Simulation summary

When KCa2AcTe4 (P2/m) is calculated with HSE06, the calculated minimum direct band gap is 1.69 eV, the bandgap calculated with spin–orbit coupling (SOC) is 1.44 eV and the calculated lowest direct bandgap including spin-orbit interaction is 1.44 eV.
When PtCuLa2O6 (C2/m, #12) is calculated with HSE06, the calculated minimum direct band gap is 2.95 eV and the bandgap calculated with spin–orbit coupling (SOC) is 2.81 eV.
We ran r²SCAN+rVV10 on CeGeI6 (C2/m) and found that its calculated minimum direct band gap is 0.62 eV and its bandgap calculated with spin–orbit coupling (SOC) is 0.54 eV.
We ran HSE06 on Ga2TlF9 (P321, #150) and found that its calculated minimum direct band gap is 5.44 eV, its bandgap calculated with spin–orbit coupling (SOC) is 5.31 eV and its calculated lowest direct bandgap including spin-orbit interaction is 5.41 eV.
We ran HSE06 on PaMn2AcO8 (I-4, #82) and found that its calculated minimum direct band gap is 2.74 eV and its bandgap calculated with spin–orbit coupling (SOC) is 2.60 eV.
We ran r²SCAN+U on VHg2F8 (C2/m, #12) and found that its calculated minimum direct band gap is 1.75 eV and its bandgap calculated with spin–orbit coupling (SOC) is 1.63 eV.
We ran HSE06 on HfRb3F7 (Cm, #8) and found that its calculated minimum direct band gap is 8.05 eV, its bandgap calculated with spin–orbit coupling (SOC) is 8.05 eV and its calculated lowest direct bandgap including spin-orbit interaction is 8.06 eV.
When PaTm3Tl3S8 (R-3m, #166) is calculated with r²SCAN+rVV10 (remark: 4f levels left out), the calculated minimum direct band gap is 0.66 eV and the bandgap calculated with spin–orbit coupling (SOC) is 0.44 eV.
We ran HSE06 on NaLaCoWO6 (P21) and found that its calculated minimum direct band gap is 3.61 eV and its bandgap calculated with spin–orbit coupling (SOC) is 3.55 eV.
When OsBa2LiN4 (P21/m, #11) is calculated with HSE06, the calculated minimum direct band gap is 0.50 eV.
We ran HSE06 on GaScBa2O5 (Imma, #74) and found that its calculated minimum direct band gap is 4.42 eV and its bandgap calculated with spin–orbit coupling (SOC) is 4.42 eV.
We ran HSE06 on LiCs2GeCl5 (Cmc21, #36) and found that its calculated minimum direct band gap is 4.17 eV and its bandgap calculated with spin–orbit coupling (SOC) is 3.79 eV.
We ran r²SCAN+U on NpFeMgO6 (P-31c, #163) and found that its calculated minimum direct band gap is 1.36 eV and its bandgap calculated with spin–orbit coupling (SOC) is 1.11 eV.
When AgTl2F7 (Cmmm, #65) is calculated with HSE06, the calculated minimum direct band gap is 2.85 eV, the bandgap calculated with spin–orbit coupling (SOC) is 2.69 eV and the calculated lowest direct bandgap including spin-orbit interaction is 2.69 eV.
When Cs2GeP2 (Ibam, #72) is calculated with HSE06, the calculated minimum direct band gap is 2.39 eV and the bandgap calculated with spin–orbit coupling (SOC) is 1.91 eV.
When CuRbCs4O2Se (P4/mmm, #123) is calculated with HSE06, the calculated minimum direct band gap is 2.09 eV and the bandgap calculated with spin–orbit coupling (SOC) is 2.05 eV.
We ran HSE06 on Ac2PmK3S6 (C2/m, #12) (remark: 4f levels left out) and found that its calculated minimum direct band gap is 3.61 eV, its bandgap calculated with spin–orbit coupling (SOC) is 3.46 eV and its calculated lowest direct bandgap including spin-orbit interaction is 3.57 eV.
We ran HSE06 on Zn2InAsO6 (C2/c) and found that its calculated minimum direct band gap is 3.35 eV and its bandgap calculated with spin–orbit coupling (SOC) is 3.23 eV.
We ran HSE06 on SnLiRbSe3 (P21/m, #11) and found that its calculated minimum direct band gap is 1.54 eV, its bandgap calculated with spin–orbit coupling (SOC) is 1.49 eV and its calculated lowest direct bandgap including spin-orbit interaction is 1.49 eV.
We ran HSE06 on Tl4Sb2S5 (Cm, #8) and found that its calculated minimum direct band gap is 1.78 eV, its bandgap calculated with spin–orbit coupling (SOC) is 1.29 eV and its calculated lowest direct bandgap including spin-orbit interaction is 1.58 eV.
We ran HSE06 on AlK2Cl4F (P4/mmm, #123) and found that its calculated minimum direct band gap is 6.46 eV and its bandgap calculated with spin–orbit coupling (SOC) is 6.28 eV.
We ran HSE06 on AgEuRaS3 (C2/m, #12) and found that its calculated minimum direct band gap is 0.20 eV.
When Zn2P2Se6 (R-3, #148) is calculated with HSE06, the calculated minimum direct band gap is 2.50 eV and the bandgap calculated with spin–orbit coupling (SOC) is 2.21 eV.
When W2CrYO8 (P2/c, #13) is calculated with HSE06, the calculated minimum direct band gap is 0.89 eV.